Computed values

[ωB97X-D3(BJ)] gaseous MoCl3(NEtMe), name: trichloro(ethylmethylamido)molybdenum: net atomic charge of molybdenum in the Hirshfeld scheme = 0.61 e, least positive chlorine partial atomic charge (Hirshfeld) = -0.23 e, maximum Hirshfeld partial charge among the Cl atoms = -0.22 e, Hirshfeld group charge of the methylethylamido (NMeEt) ligand = 0.08 e, net Hirshfeld spin population at the Mo site = 1.60, minimum Hirshfeld atomic spin population ρs(Cl) = 0.09